First-principles data

## hydrogenated amorphous SiCN with 39 atomic percent hydrogen (simulated as Si36N22C28H54), reaction Si-N + CH3OH → Si-OCH3 + H-N of one molecule with one Si-N bond, at one 1.76 Å bond picked as typical, with the attacked Si bonded to 4 N, and the leaving N to 1 H and 2 Si at angles of 112° and 113° to the bond, with the molecule beside it, before it reacts
r²SCAN+rVV10 results
remark: the glass is a bond-switching model
Si(attacked)–N(leaving) distance: 1.76 angstrom
distance between the attacked Si and the O of the molecule: 7.47 angstrom
distance between the O of the molecule and the transferred H: 0.98 angstrom
internuclear distance r from the migrating H to the leaving-group N: 6.29 angstrom

## silicon-rich amorphous SiN:H network in which H makes up 13% of the atoms (Si52N56H16 cell), reaction Si-N + HF → Si-F + H-N of one molecule with one Si-N bond, at one 1.71 Å bond picked as typical, with the attacked Si bonded to 1 H and 3 N, and the leaving N to 3 Si at angles of 115° and 118° to the bond, with the molecule beside it, before it reacts
r²SCAN+rVV10 results
remark: the glass is a bond-switching model
Si(attacked)–N(leaving) distance: 1.71 angstrom
distance between the attacked Si and the F of the molecule: 3.22 angstrom
distance between the F of the molecule and the transferred H: 1.00 angstrom
internuclear distance r from the migrating H to the leaving-group N: 2.45 angstrom

## hydrogenated amorphous SiCN with 21 atomic percent hydrogen (simulated as Si46N32C26H28), reaction Si-N + NH3 → Si-NH2 + H-N of one molecule with one Si-N bond, at one 1.86 Å bond picked as typical, with the attacked Si bonded to 2 N and 2 C, and the leaving N to 3 Si at angles of 117° and 128° to the bond, in the product
r²SCAN+rVV10 results
remark: the glass is a bond-switching model; other bonds change too
Si(attacked)–N(leaving) distance: 3.22 angstrom
distance between the attacked Si and the N of the molecule: 1.88 angstrom
distance between the N of the molecule and the transferred H: 2.45 angstrom
internuclear distance r from the migrating H to the leaving-group N: 1.02 angstrom

## amorphous Si2N2O, reaction Si-N + NH3 → Si-NH2 + H-N of one molecule with one Si-N bond, at one 1.79 Å bond picked for a low transition state, with the attacked Si bonded to 4 N, and the leaving N to 3 Si at angles of 93° and 156° to the bond, with the molecule beside it, before it reacts
r²SCAN+rVV10 results
remark: a learned potential made the glass
Si(attacked)–N(leaving) distance: 1.91 angstrom
distance between the attacked Si and the N of the molecule: 1.91 angstrom
distance between the N of the molecule and the transferred H: 1.02 angstrom
internuclear distance r from the migrating H to the leaving-group N: 2.37 angstrom

## amorphous-phase Si4O5N2, reaction Si-N + HF → Si-F + H-N of one molecule with one Si-N bond, product structure, for one Si–N bond (1.62 Å, Si–N–Si angle 142°) chosen for a low-lying TS, with 3 N and 1 O around the attacked Si and 2 Si around the leaving N
r²SCAN+rVV10 results
remark: a learned potential made the glass; the attacked bond doesn't fully break
Si(attacked)–N(leaving) distance: 1.73 angstrom
distance between the attacked Si and the F of the molecule: 1.66 angstrom
distance between the F of the molecule and the transferred H: 2.99 angstrom
internuclear distance r from the migrating H to the leaving-group N: 1.02 angstrom

## amorphous Si44N62H26 (a model of SiN:H at 20 at.% H concentration), reaction Si-N + HF → Si-F + H-N of one molecule with one Si-N bond, at one 1.76 Å bond picked as typical, with the attacked Si bonded to 4 N, and the leaving N to 1 H and 2 Si at angles of 103° and 121° to the bond, in the product
r²SCAN+rVV10 results
remark: the glass is a bond-switching model; the attacked bond doesn't fully break
Si(attacked)–N(leaving) distance: 1.91 angstrom
distance between the attacked Si and the F of the molecule: 1.74 angstrom
distance between the F of the molecule and the transferred H: 1.92 angstrom
internuclear distance r from the migrating H to the leaving-group N: 1.02 angstrom

## a-SiOCN containing 11 at.% H (Si40O40N18C10H14 cell), reaction Si-N + H2 → Si-H + H-N of one molecule with one Si-N bond, at one 1.74 Å bond picked for a low transition state, with the attacked Si bonded to 1 O, 1 N and 2 C, and the leaving N to 1 H and 2 Si at angles of 113° and 121° to the bond, with the molecule beside it, before it reacts
r²SCAN+rVV10 results
remark: the glass is a bond-switching model
Si(attacked)–N(leaving) distance: 1.73 angstrom
Si–H distance (attacked atom to the molecule's attacking atom): 3.28 angstrom
d(H_attacking–H_transferred): 0.75 angstrom
internuclear distance r from the migrating H to the leaving-group N: 3.59 angstrom

## amorphous-phase Si3N4, reaction Si-N + NH3 → Si-NH2 + H-N of one molecule with one Si-N bond, molecule still intact beside one typical 1.84 Å bond, original first shell of the target Si: 4 N, of the leaving N: 3 Si at 102° and 118° to the bond
r²SCAN+rVV10 results
remark: a learned potential made the glass; other bonds change too; the molecule is no longer intact at the start
Si(attacked)–N(leaving) distance: 3.18 angstrom
distance between the attacked Si and the N of the molecule: 1.78 angstrom
distance between the N of the molecule and the transferred H: 1.04 angstrom
internuclear distance r from the migrating H to the leaving-group N: 2.59 angstrom